Calculated properties

crystal & space group & system & method & result \\
\hline
Ir$_{8}$In & I4/mmm & substitutional Cu impurity at the Ir site (next to 2 In and 10 Ir), 1/24 substitution & HSE06 & DOS within ~0.4 eV of E$_{F}$ 0.737 states/eV per atom \\
ordered PtSe$_{1.5}$Te$_{0.5}$ & P1 & neutral Pt vacancy (next to 4 Se and 2 Te), 36-atom simulation cell & rev-vdW-DF2 & DOS within ~0.4 eV of E$_{F}$ 0.291 states/eV per atom \\
Ta$_{3}$V$_{2}$Ni & Cmmm & - & r²SCAN-L & DOS within ~0.4 eV of E$_{F}$ 1.171 states/eV per atom \\
Y$_{2}$Rh$_{5}$P$_{2}$ & P4/mmm & neutral P vacancy, 36-atom simulation cell & HSE06 & DOS within ~0.4 eV of E$_{F}$ 0.437 states/eV per atom \\
Pt$_{2}$Ni$_{2}$Cu$_{2}$Al$_{9}$ & P-3m1 & substitutional Ga impurity at the Al site (next to 6 Ni), 1/27 substitution & r2SCAN & DOS within ~0.4 eV of E$_{F}$ 0.197 states/eV per atom \\
Zr$_{5}$P$_{2}$Se$_{4}$ & C2/m & neutral interstitial P, 33-atom simulation cell & HSE12s & DOS within ~0.4 eV of E$_{F}$ 0.313 states/eV per atom \\
Sc$_{4}$GaTe$_{2}$Se & P2/m & - & HSE06 & DOS within ~0.4 eV of E$_{F}$ 0.303 states/eV per atom \\
Ag$_{5}$BiTe$_{6}$ & C2/m & neutral Te on the Ag site (site 1 of 3), 36-atom simulation cell & HSE06 & DOS within ~0.4 eV of E$_{F}$ 0.455 states/eV per atom \\
BaZnAlSi$_{2}$ & I-4m2 & neutral Si vacancy, 25-atom simulation cell & HISS & DOS within ~0.4 eV of E$_{F}$ 0.279 states/eV per atom \\
GdNiP & P63/mmc & - & PBEsol & DOS within ~0.4 eV of E$_{F}$ 0.486 states/eV per atom; spin polarization near the Fermi level 9.75 %; largest single-site spin moment (m$_{max}$) 7.021 μ_B \\
BaIrGe & P4/nmm & - & BEEF-vdW & DOS within ~0.4 eV of E$_{F}$ 0.578 states/eV per atom \\
L12 NbRu3 & Pm-3m & Al substituting for Nb, 1 in 8 & HSEsol & DOS within ~0.4 eV of E$_{F}$ 0.815 states/eV per atom \\